Formula, Symmetry, Theory, In 5s electron count per atom (filled states), Centre of gravity of the occupied In 5s states with respect to the Fermi energy [eV], In 5p electron count per atom (filled states), Bi 6s electron count per atom (filled states), Centre of gravity of the occupied Bi 6s states with respect to the Fermi energy [eV], Bi 6p electron count per atom (filled states)
In7Bi3, "Cmmm, orthorhombic", r²SCAN+rVV10, 1.4, -4.48, 1.6, 1.8, -10.65, 3.0